Calculated properties

Within r2SCAN-D4//ωB97X-D3(BJ), the gas-phase DI channel e⁻ + YI₂(OH) → 2e⁻ + YI(OH)⁺ + I (remark: not checked against measurements) is found to have a thermochemical threshold at 0 K of 9.94 eV. Within ωB97M-V//ωB97X-D3(BJ), the gas-phase ion-pair formation e⁻ + SiMe(OH)3 → Si(OH)3⁺ + CH3⁻ + e⁻ (remark: not checked against measurements) is found to have a thermochemical threshold at 0 K of 10.76 eV. the ionizing electron–La(SiH₃)₃ collision producing La(SiH₃)₂ + SiH₃⁺ + 2e in the gas phase was studied in B2GP-PLYP-D3(BJ)//ωB97X-D3(BJ) (remark: not checked against measurements), where its thermochemical threshold at 0 K equals 10.38 eV. Within ωB97M-V//ωB97X-D3(BJ), the gas-phase reaction e + TaCl₄(OAc) → TaCl₄ + OAc⁺ + 2e with rearrangement of the cation (remark: not checked against measurements) is found to have a thermochemical threshold at 0 K of 11.92 eV. the gas-phase dissociative ionization e⁻ + FeH2(CO)4 → FeH(CO)4 + H⁺ + 2 e⁻ was studied in PBE0-D3(BJ)//ωB97X-D3(BJ) (remark: not checked against measurements), where its thermochemical threshold at 0 K equals 16.25 eV. the dipolar dissociation (DD) channel e⁻ + C₂H₅Br → Br⁻ + [C₂H₅]⁺ + e⁻ (gas phase) (parent molecule: bromoethane) was studied in CCSD(T)//ωB97X-D3(BJ) (remark: not checked against measurements), where its thermochemical threshold at 0 K equals 7.77 eV. the gas-phase dissociative ionization e⁻ + SeH(NHMe) → SeH⁺ + NHMe + 2 e⁻ was studied in PBE0-D3(BJ)//ωB97X-D3(BJ) (remark: not checked against measurements), where its thermochemical threshold at 0 K equals 11.93 eV. Within B2GP-PLYP-D3(BJ)//ωB97X-D3(BJ), the gas-phase dissociative ionization e⁻ + TaCl4(SMe) → TaCl4⁺ + SMe + 2 e⁻ (remark: not checked against measurements) is found to have a thermochemical threshold at 0 K of 9.96 eV.